DFT results

When Ir10TiTa in Pmmm (+1% (001) biaxial strain) is calculated with r2SCAN, the longest distance from Ti to its first shell of neighbours is 2.766 Å and the strain normal to the (001) plane is -0.878 %. We ran MACE-MPA-0 (machine-learned potential) on In2Cu2Ni2TiHf in I-4 and found that its volume is 16.1 Å³/atom. We ran r2SCAN on Bi2Ba2O7 in C2/m (remark: doubtful) and found that its hole mass (harmonic mean over directions) is 2.387 m_e. When Ni12AlP3 in P4/mmm (-1.6% biaxial strain in the (100) plane) is calculated with PBEsol, the density of states within about 0.4 eV of the Fermi level is 0.726 states/eV per atom, the energy relative to the unstrained cell is 5.600 meV/atom and the mean in-plane stress, positive in tension is -5.509 GPa.